Simulation summary

| Formula | System | Theory | Remark | Result |
|---|---|---|---|---|
| initially bare GaN(10-10), after adsorbing 1.0 HCl per nm² | reaction HCl(g) → HCl(surface, split or whole), 0.99 nm² cell | RPBE//r2SCAN+rVV10 | not checked against measurements | average reaction energy from zero to this coverage -2.50 eV |
| a-HfO2, initial OH density 6.7 nm⁻², OH → F exchange 6.7 nm⁻² | reaction OH(surface) + HF(g) → F(surface) + H2O(g), 1.20 nm² surface cell | RPA@PBEsol//r2SCAN+rVV10 | not checked against measurements; a rebuilt layer, which a real surface needn't reach; one patch of a glass that a learned potential made | average reaction energy from zero to this coverage -0.34 eV |
| Cl/c-TaN(100) (cubic phase) with 7.8 Cl atoms nm⁻² adsorbed on the originally clean surface | reaction Cl(g) → Cl(surface), 0.77 nm² surface cell | rev-vdW-DF2//r2SCAN+rVV10 | not checked against measurements; r2SCAN+rVV10's magnetism here may be an artefact; the starting surface has a lower form | average reaction energy from zero to this coverage -3.95 eV |
| O/Al(100) with 12.6 O atoms nm⁻² adsorbed on the originally clean surface | reaction O(g) → O(surface), 1.27 nm² surface cell | RPBE//r2SCAN+rVV10 | r2SCAN+rVV10 missed its lab check; a rebuilt layer, which a real surface needn't reach | average reaction energy from zero to this coverage -7.18 eV |
| initially bare MgO(100) after substitution of 8.5 O per nm², each by 2 F | reaction O(surface) + F2(g) → 2 F(surface) + 1/2 O2(g), 1.41 nm² surface cell | rev-vdW-DF2//r2SCAN+rVV10 | not checked against measurements; a rebuilt layer, which a real surface needn't reach | average reaction energy from zero to this coverage -5.17 eV |
| initially bare CoSi2(111), ending in a Si-Co-Si trilayer, after adsorbing 0.9 F per nm² | reaction F(g) → F(surface), 1.10 nm² cell | rev-vdW-DF2//r2SCAN+rVV10 | not checked against measurements | average reaction energy from zero to this coverage -4.94 eV |
| Si0.5Ge0.5(100), with OH on each dimer's Si and H on its Ge, on alternate sides of the row, after replacing 1.6 OH per nm² by Cl | reaction OH(surface) + HCl(g) → Cl(surface) + H2O(g), 1.23 nm² surface cell | RPBE//r2SCAN+rVV10 | r2SCAN+rVV10 missed its lab check on metals; one random arrangement of the alloy | average reaction energy from zero to this coverage -0.24 eV; coverage-averaged reaction energy, 0.8 nm⁻² → this coverage -0.23 eV |
| hydroxylated β-Ga2O3(010), with 5.8 terminal OH and 5.8 bridging OH per nm², after replacing 2.9 OH per nm² by Cl | reaction OH(surface) + 1/2 Cl2(g) → Cl(surface) + 1/2 O2(g) + 1/2 H2(g), 1.37 nm² cell | r2SCAN+rVV10 | not checked against measurements | average reaction energy from zero to this coverage 0.94 eV |
| initially bare InP(110), after adsorbing 5.4 F per nm² | reaction F(g) → F(surface), 1.47 nm² cell | HSE06//r2SCAN+rVV10 | r2SCAN+rVV10 missed its lab check on metals; a rebuilt layer, which a real surface needn't reach | average reaction energy from zero to this coverage -4.14 eV |
| H/Pd(111) with 1.3 H atoms nm⁻² adsorbed on the originally clean surface | reaction H(g) → H(surface), 0.79 nm² surface cell | RPBE//r2SCAN+rVV10 | r2SCAN+rVV10 missed its lab check; its electronic state is in doubt; r2SCAN+rVV10's magnetism here may be an artefact | average reaction energy from zero to this coverage -2.62 eV |
| Cl/Ge(100), coverage 12.5 Cl nm⁻², adsorbed on the clean p(2×2) buckled-dimer reconstruction | reaction Cl(g) → Cl(surface), 1.28 nm² surface cell | rev-vdW-DF2//r2SCAN+rVV10 | r2SCAN+rVV10 missed its lab check on metals; a rebuilt layer, which a real surface needn't reach | average reaction energy from zero to this coverage -3.02 eV |
| O/Cu(111) with 6.1 O atoms nm⁻² adsorbed on the originally clean surface | reaction 1/2 O2(g) → O(surface), 0.66 nm² surface cell | RPBE//r2SCAN+rVV10 | r2SCAN+rVV10 missed its lab check | average reaction energy from zero to this coverage -1.08 eV; coverage-averaged reaction energy, 4.6 nm⁻² → this coverage -0.78 eV |
| initially bare Si(111), with adatoms and rest atoms (2×2), after adsorbing 11.7 H per nm² | reaction 1/2 H2(g) → H(surface), 1.53 nm² cell | HSE06//r2SCAN+rVV10 | r2SCAN+rVV10 missed its lab check on metals; a rebuilt layer, which a real surface needn't reach | average reaction energy from zero to this coverage -0.74 eV; coverage-averaged reaction energy, 10.4 nm⁻² → this coverage -0.14 eV |
| α-cristobalite SiO2(101) with 4.9 single silanols per nm², after adsorbing 0.6 HF per nm² | reaction HF(g) → HF(surface, split or whole), 1.63 nm² cell | HSE06//r2SCAN+rVV10 | not checked against measurements | average reaction energy from zero to this coverage -0.94 eV |
| AlN(10-10), with one OH on each top Al and one H on each top N, after adsorbing 1.1 HF per nm² | reaction HF(g) → HF(surface, split or whole), 0.93 nm² surface cell | HSE06//r2SCAN+rVV10 | not checked against measurements; a rebuilt layer, which a real surface needn't reach; the starting surface has a lower form | average reaction energy from zero to this coverage -2.21 eV |
| S/Mo(100) with 15.2 S atoms nm⁻² adsorbed on the originally clean surface | reaction 1/2 S2(g) → S(surface), 0.79 nm² surface cell | RPBE//r2SCAN+rVV10 | r2SCAN+rVV10 missed its lab check; a rebuilt layer, which a real surface needn't reach; r2SCAN+rVV10's magnetism here may be an artefact | average reaction energy from zero to this coverage -2.29 eV; coverage-averaged reaction energy, 10.1 nm⁻² → this coverage -0.93 eV |